Calculated properties

[r²SCAN] Mg-Zr-Al compound MgZrAl₂ (P4/mmm), (1 1 1)-oriented surface: γ_surf = 1.50 J m⁻²
[r2SCAN+rVV10] (0 1 1) Ga₁₇O₂₁N₃ surface (Cm) (remark: may be polar): γ_surf = 1.67 J m⁻²